Simulation summary

| Formula | Symmetry | Case | Theory | Remark | Result |
|---|---|---|---|---|---|
| Ti₂Co₂Pd(100) surface | P4/mbm, No. 127 | thickness t = 13.5 Å | r2SCAN+rVV10 | - | vacuum work function 4.06 eV |
| Hf3Te2 | I4/mmm | Se substituting for Te, 1 in 10 | HSE06+D3(BJ) | - | density of states N(E) averaged over approximately E_F ± 0.4 eV 0.367 states/eV per atom |
| PdNi₃In₆ | P3m1, No. 156 | - | SevenNet-0 (machine-learned potential) | - | average volume per atom 18.7 A^3/atom |
| Ca₂Pd₉Sb₄ | P-3m1, No. 164 | neutral vacant Pd site (next to 3 Ca, 5 Pd and 3 Sb), 45-atom simulation cell, with respect to the elemental phases | r2SCAN+SOC | doubtful: it includes the strain energy of another functional's geometry | defect formation energy -0.06 eV |
| AlBN2 | R3m | (11-20) surface, 5.7 Å film | r2SCAN meta-GGA | - | surface energy 0.86 J/m^2 |
| WRuCu₂ | P4/mmm, No. 123 | - | MACE-MPA-0 (machine-learned potential) | - | shear modulus (VRH average) 77.86 GPa; E_Hill 211.0 GPa; C11 331.1 GPa; C12 263.5 GPa; C13 181.9 GPa; C33 296.5 GPa |
| Sr₂AuSb | Fm-3m, No. 225 | neutral vacant Au site, periodic cell with 32 atoms | GGA-PBEsol | doubtful | total spin magnetic moment of the cell 0.345 μ_B; largest local spin magnetic moment μ_spin 0.011 μ_B |
| SrHf15C16 | Im-3m | - | r2SCAN meta-GGA | - | density of states N(E) averaged over approximately E_F ± 0.4 eV 0.215 states/eV per atom |